Simulation summary

According to r²SCAN+rVV10, Sr$_{2}$ZrTiO$_{6}$ (I4/m) (remark: doubtful: it includes the strain energy of another functional's geometry) has an alloy formation enthalpy from the I4/mcm parent compounds SrTiO$_{3}$ and SrZrO$_{3}$ of 8.261 meV per atom.
At the r2SCAN meta-GGA level, HfScB$_{4}$ (Immm) (remark: doubtful: it includes the strain energy of another functional's geometry) shows an alloy formation enthalpy from the P6/mmm parent compounds HfB$_{2}$ and ScB$_{2}$ of -15.36 meV per atom.